According to LDA, GaVO2Se2 [P-6m2] has a degree of spin polarisation around E_F of -31.49 % and a largest local spin magnetic moment μ_spin of 0.431 μ_B.
According to optB88-vdW, LaAgV2O6 [P4/mmm] (at 8 GPa) (remark: doubtful) has a degree of spin polarisation around E_F of 15.78 %.
According to PBEsol, Ni3Co3FeMn [P4mm] (+4.5% [001] uniaxial strain, lateral dimensions fixed) (remark: doubtful) has a degree of spin polarisation around E_F of -20.99 % and a strain energy of 15.39 meV per atom.
At the PBE level, a nanosheet of VS2 shows a degree of spin polarisation around E_F of -0.81 % and a largest local spin magnetic moment μ_spin of 0.406 μ_B.
According to PBE, VFeNa2O4 [C2/m] has a degree of spin polarisation around E_F of -30.18 % and a largest local spin magnetic moment μ_spin of 3.585 μ_B.
At the PBEsol level, ErNbO4 [I-4m2] (-2% biaxial strain in the (001) plane) shows a degree of spin polarisation around E_F of -100 %, a largest local spin magnetic moment μ_spin of 2.853 μ_B, a strain energy of 9.327 meV per atom and an average in-plane normal stress (+ tensile, − compressive) of -5.193 GPa.
At the r²SCAN+rVV10 level, RuTiSr2O6 [P4/mmm] (remark: doubtful) shows a degree of spin polarisation around E_F of -86.89 % and a largest local spin magnetic moment μ_spin of 1.449 μ_B.
At the PBEsol level, NiPtFe3 [P4mm] (under uniaxial strain of +0.8% in the [001] direction) shows a degree of spin polarisation around E_F of -42.08 %, a largest local spin magnetic moment μ_spin of 2.767 μ_B, a strain energy of 0.276 meV per atom and a σ_uniaxial (tensile > 0) of 1.037 GPa.
At the PBEsol level, VNb2WO8 [Pm] shows a degree of spin polarisation around E_F of 20.77 % and a largest local spin magnetic moment μ_spin of 1.204 μ_B.
According to PBEsol, magnetite (Fe3O4) [Fd-3m] (-0.8% biaxial strain parallel to (001)) (remark: doubtful: the average over energy may be far from the value at the Fermi level itself, and can even change the other way) has a degree of spin polarisation around E_F of -73.31 %.
At the SCAN level, TiAlO3 [R-3] shows a degree of spin polarisation around E_F of 100 % and a largest local spin magnetic moment μ_spin of 0.879 μ_B.
According to PBE+D3(BJ), WTiS3Te [P3m1] (remark: doubtful) has a degree of spin polarisation around E_F of 39.10 %.
According to LDA, Cr4MgS8 [R3m] (under uniaxial strain of +1.5% in the [11-20] direction) has a degree of spin polarisation around E_F of 88.29 % and a largest local spin magnetic moment μ_spin of 3.076 μ_B.
According to PBEsol, ZnMn [Pm-3m] (ε_biax = +2% in the (110) plane, all other strains zero) (remark: doubtful) has a degree of spin polarisation around E_F of -21.78 %.
According to PBEsol, PdCoMn2 [P4/mmm] (remark: doubtful) has a degree of spin polarisation around E_F of 53.36 %.
According to PBE, Mn3PrC2 [P6/mmm] (same cell size and shape as PrRu3C2) has a degree of spin polarisation around E_F of 17.20 % and a largest local spin magnetic moment μ_spin of 1.730 μ_B.
At the LDA level, NiCoC2O6 [R-3] (remark: doubtful) shows a degree of spin polarisation around E_F of -73.58 %.
According to PBEsol, Zn5Pr [P6/mmm] has a degree of spin polarisation around E_F of 78.84 % and a largest local spin magnetic moment μ_spin of 2.425 μ_B.
At the PBE level, a nanosheet of VSe2 shows a degree of spin polarisation around E_F of -9.25 % and an average in-plane Young's modulus Y_2D of 66.47 N/m.
At the PBEsol level, V2Hf3 [P3m1] shows a degree of spin polarisation around E_F of 24.67 %.
According to PBEsol, VCaBaO4 [I4mm] has a degree of spin polarisation around E_F of 83.80 % and a largest local spin magnetic moment μ_spin of 0.744 μ_B.
According to r2SCAN, Ga2Co6Mn3Sb [P-3m1] (remark: doubtful: the average over energy may be far from the value at the Fermi level itself, and can even change the other way) has a degree of spin polarisation around E_F of 14.99 %.
According to LDA, VCrAs2Cl2 [P-6m2] has a degree of spin polarisation around E_F of 29.20 %.
At the PBEsol level, VNbN2 [P4/mmm] (remark: doubtful) shows a degree of spin polarisation around E_F of 15.38 % and a largest local spin magnetic moment μ_spin of 0.538 μ_B.
According to PBEsol, SnZnCu2O4 [P-3m1] (+0.75% biaxial strain parallel to (0001)) has a degree of spin polarisation around E_F of -43.31 %, a largest local spin magnetic moment μ_spin of 0.169 μ_B, a strain energy of 0.513 meV per atom and an average in-plane normal stress (+ tensile, − compressive) of 0.997 GPa.
According to WC, ordered Ba0.5Ca0.5MnBi2 [P4mm] (+2% biaxial strain parallel to (100)) (remark: not the ground state) has a degree of spin polarisation around E_F of -19.74 % and a largest local spin magnetic moment μ_spin of 3.770 μ_B.
At the LDA level, ordered Ba0.5Sr0.5RuO3 [Imm2] (+2% biaxial strain parallel to (001)) shows a degree of spin polarisation around E_F of 1.61 %, a largest local spin magnetic moment μ_spin of 0.676 μ_B and an average in-plane normal stress (+ tensile, − compressive) of 5.775 GPa.
At the rev-vdW-DF2 level, a nanosheet of V3SSe2Te3 shows a degree of spin polarisation around E_F of 7.42 % and a largest local spin magnetic moment μ_spin of 0.981 μ_B.
At the PBEsol level, Cu3Sr2O4Cl2 [I4/mmm] (same cell size and shape as Sr2Cu3O4Br2) shows a degree of spin polarisation around E_F of 9.35 %.
According to SCAN, Ru3AgSi2 [P6/mmm] has a degree of spin polarisation around E_F of -27.67 % and a largest local spin magnetic moment μ_spin of 0.902 μ_B.
According to PBEsol, TaTi4N5 [P-6m2] has a degree of spin polarisation around E_F of 10.71 %.
According to PBE, NiFe5O8 [R-3m] (+0.5% biaxial strain parallel to (0001)) (remark: not the ground state) has a degree of spin polarisation around E_F of -17.03 %, a largest local spin magnetic moment μ_spin of 3.763 μ_B and an average in-plane normal stress (+ tensile, − compressive) of 1.629 GPa.